First-principles data

crystal & space group & case & theory & calculated band gap (+) or band overlap (−) with spin–orbit coupling [eV] \\
\hline
Zr$_{3}$I$_{2}$Br$_{4}$ & Cm & temperature: 300, doping: 20 & r²SCAN's bands with HSE06's correction to the gap (with spin-orbit coupling) & 0.94 \\
KAuTe & Pmma & temperature: 600, doping: 20 & r²SCAN's bands with HSE06's correction to the gap (with spin-orbit coupling) & 1.13 \\
Tl2SeCl6 & Fm-3m & temperature: 600, doping: 21 & r²SCAN's bands with HSE06's correction to the gap (with spin-orbit coupling) & 3.03 \\
RbLi3TiSe4 & P-43m & temperature: 600, doping: 21 & r²SCAN's bands with HSE06's correction to the gap (with spin-orbit coupling) & 3.34 \\
Ca$_{2}$AsI & R$\bar{3}$m & temperature: 300, doping: 19 & r²SCAN's bands with HSE06+D3's correction to the gap (with spin-orbit coupling) & 1.97 \\
PtUO4 & C2/m & temperature: 600, doping: 20 & r²SCAN's bands with HSE06's correction to the gap (with spin-orbit coupling) & 1.76 \\
Cu$_{2}$ZnSiTe$_{4}$ & Pmm2 & temperature: 600, doping: 20 & r2SCAN & -0.33 \\
SnGeI$_{4}$ & P2$_{1}$ & temperature: 300, doping: 20 & r²SCAN's bands with HSE06+D3's correction to the gap (with spin-orbit coupling) & 1.53 \\